Calculated properties

[r²SCAN+U] Mo2Cu3O9 in Pnma, no. 62: formation energy per atom = -1.44 eV atom⁻¹
[HSE06] Li8Mn8Ga9SbTe24 in I-4m2: formation energy per atom = -0.71 eV atom⁻¹
[r²SCAN+U] WBa3O6 in C2/c, no. 15: formation energy per atom = -2.94 eV atom⁻¹
[r2SCAN] Zr3Lu4O12 in P-1, no. 2: formation energy per atom = -3.82 eV atom⁻¹